Q: What does rev-vdW-DF2 give for an ordered monolayer of the thiol C8H18S (R-SH → RS* + H*, R = octyl, H* on a surface anion) on bare (110)-oriented RuO2 surface (5.1 molecules per nm², 2 per cell) (remark: this kind of calculation missed its lab check; r2SCAN+rVV10's magnetism here may be an artefact; such tilts were far too large; a packing that reacted further is lower, so the layer may not last; without spin, though the layer may be magnetic)?
A: The avg. tail tilt vs. surface normal is 3 °.

Task: estimate the rev-vdW-DF2 result for an ordered monolayer of the carboxylic acid C19H38O2 (R-COOH → RCOO* + H*, R = octadecyl, H* on a surface anion) on bare (1-102) surface of α-Al2O3 (2.74 molecules per nm², 2 per cell) (remark: this kind of calculation missed its lab check; such tilts were far too large).
Answer: avg. tail tilt vs. surface normal 61.5 °

Q: What does rev-vdW-DF2 give for an ordered monolayer of the phosphonic acid C7H9O3P (R-PO(OH)2 → RPO3H* + H*, R = benzyl, H* on a surface anion) on bare rutile SnO2(110) (3.11 molecules per nm², 2 per cell) (remark: this kind of calculation missed its lab check; sensitive to the slab's thickness; such tilts were far too large; a proton has passed between the heads, so the equation gives their average form)?
A: The avg. tail tilt vs. surface normal is 55 °.

Task: estimate the rev-vdW-DF2 result for an ordered monolayer of the amine C18H39N (R-NH2 → RNH2*, R = octadecyl) on clean gold (111) surface (5.49 molecules per nm², 2 per cell) (remark: this kind of calculation missed its lab check; such tilts were far too large; without the herringbone reconstruction; not every molecule is bonded to the surface).
Answer: avg. tail tilt vs. surface normal 20 °

Task: estimate the rev-vdW-DF2 result for an ordered monolayer of the alkene C8H8 (Ge-H* + R-CH=CH2 → Ge-CH2CH2R*, R = phenyl) on H/Ge(111) (1 ML, on-top sites) (4.81 molecules per nm², 2 per cell) (remark: this kind of calculation missed its lab check; such tilts were far too large).
Answer: avg. tail tilt vs. surface normal 7.5 °

Task: estimate the rev-vdW-DF2 result for an ordered monolayer of the alkyne C20H38 (R-C≡CH → RCC* + ½ H2, R = octadecyl) on bare Ag(111) (5.56 molecules per nm², 2 per cell) (remark: this kind of calculation missed its lab check; such tilts were far too large).
Answer: avg. tail tilt vs. surface normal 18.5 °

Q: What does rev-vdW-DF2 give for an ordered monolayer of the sulfonic acid C4H10O3S (R-SO3H → RSO3* + H*, R = butyl, H* on a surface anion) on bare tetragonal SrTiO3(001), TiO2-ended (4.95 molecules per nm², 3 per cell) (remark: this kind of calculation missed its lab check; such tilts were far too large)?
A: The avg. tail tilt vs. surface normal is 21.7 °.